* C15H18INO (P-1): r²SCAN+rVV10 electron effective mass m* 19.00 m_e